Calculated properties

Task: estimate the r2SCAN result for HgPbBaO2Br2 (No. 8).
Answer: ε(0) 15

Task: estimate the r2SCAN result for wurtzite GaP (No. 186) (+1.5% biaxial strain in the (10-10) plane).
Answer: ε(0) 11
As measured, unstrained GaP (zincblende, F-43m) has a static permittivity of 11.1 (298 K).

Task: estimate the r2SCAN result for BaSrBi2S5 (barium strontium bismuth sulfide) (No. 8) (+2.4% shear strain between [100] and [010]).
Answer: ε(0) 53

Q: What does PBEsol give for Rb2Au2SeS3 (Amm2)?
A: The ε(0) is 9.

Task: estimate the r2SCAN result for CaZn2Al2Se6 (P1).
Answer: ε(0) 9

Q: What does r2SCAN give for MgLi2GeSeS3 (No. 1)?
A: The ε(0) is 7.

Q: What does PBEsol give for ordered Cd0.5Mg0.5S0.75Se0.25 (No. 25) (at 3 GPa)?
A: The ε(0) is 8.

Task: estimate the PBEsol result for PbSnMg2S2Se2 (No. 8) (+2% uniaxial strain along [001], other dimensions held) (remark: doubtful).
Answer: ε(0) 53